ordered In0.75Ga0.25N (space group Pm-3m, #221) by PBEsol (remark: doubtful) → density of states within about 0.4 eV of the Fermi level 0.081 states/eV per atom
TiNbCo4 (space group F-43m, #216), tin at the niobium position (SnNb), 1/4 substitution by RPBE → density of states within about 0.4 eV of the Fermi level 1.419 states/eV per atom, spin polarisation near the Fermi level -16.70 %, largest spin moment on one atom 0.449 μB
NbWSe4, bismuth at the niobium position (BiNb) in a sheet, 25% Bi-doped by PBEsol → density of states within about 0.4 eV of the Fermi level 0.353 states/eV per atom
TaWMoP3 (space group Cm, #8), carbon at the phosphorus position (CP) (next to 1 Mo, 3 Ta and 2 W), 11.1% C-doped by r²SCAN → density of states within about 0.4 eV of the Fermi level 0.395 states/eV per atom
HfZr2TiN4 (space group P2/m), S substituting for N (next to 2 Hf, 1 Ti and 3 Zr), 6.25% S by PBEsol → density of states within about 0.4 eV of the Fermi level 0.370 states/eV per atom
TaWS4 (space group P-6m2, #187), neutral tantalum on the tungsten site (TaW), 24 atoms per supercell by r²SCAN+rVV10 (remark: doubtful) → density of states within about 0.4 eV of the Fermi level 0.419 states/eV per atom
Mo6PtAl (space group Pm-3, #200), neutral platinum on the aluminum site (PtAl), 32 atoms per supercell by PBE → density of states within about 0.4 eV of the Fermi level 0.774 states/eV per atom
Mn3Fe3SbP2 (space group P-6, #174) by r²SCAN → density of states within about 0.4 eV of the Fermi level 0.367 states/eV per atom, spin polarisation near the Fermi level 14.35 %, largest spin moment on one atom 3.237 μB
ordered Hf0.5Zr0.5N (space group P4/mmm, #123), tungsten at the zirconium position (WZr), -0.8% biaxial strain in the (001) plane, 1/8 doping by PBEsol (remark: doubtful) → density of states within about 0.4 eV of the Fermi level 0.306 states/eV per atom
CuAl3 (space group C2/m, #12) by LDA → density of states within about 0.4 eV of the Fermi level 0.328 states/eV per atom
ordered W0.5Mo0.5Al5 (space group P312, #149) by PBEsol → density of states within about 0.4 eV of the Fermi level 0.190 states/eV per atom, shear modulus (Hill average) 101.8 GPa, Young's modulus (Hill average) 242.3 GPa, elastic constant C11 250.0 GPa, elastic constant C12 67.42 GPa, elastic constant C13 61.86 GPa
NiPtPdAu (space group Cm, #8) by revPBE (remark: doubtful: the average over energy may be far from the value at the Fermi level itself, and can even change the other way) → density of states within about 0.4 eV of the Fermi level 1.276 states/eV per atom, spin polarisation near the Fermi level -49.89 %
W2GeSi3 (space group Cmmm), neutral W vacancy (next to 10 Si), 24-atom cell by PBE → density of states within about 0.4 eV of the Fermi level 0.232 states/eV per atom
Si3C (space group R-3m, #166), phosphorus at the silicon position (PSi) (next to 3 C), 16.7% P-doped by SCAN → density of states within about 0.4 eV of the Fermi level 0.179 states/eV per atom
Zr2CoFeIn (space group Cmmm, #65) by PBE → density of states within about 0.4 eV of the Fermi level 0.945 states/eV per atom, spin polarisation near the Fermi level -12.94 %, largest spin moment on one atom 1.984 μB
MoB (molybdenum monoboride) (space group C2/c, #15) by PBEsol → density of states within about 0.4 eV of the Fermi level 0.432 states/eV per atom